DFT results

tetragonal V4W3 [I4/mmm, No. 139]; GGA-PBEsol; elastic constant C33 372.7 GPa; elastic constant C44 20.63 GPa; Hill-averaged Poisson ratio 0.410; longitudinal wave velocity of the polycrystalline aggregate 4.928 km/s; transverse sound velocity v_t of the polycrystalline aggregate 1.927 km/s; Debye temperature from elastic constants 269.3 K
triclinic BaBi2F12 [P-1, No. 2], 2D form, layer count 1; SevenNet-l3i5+D3(BJ) (machine-learned potential); cleavage energy 0.1 J/m^2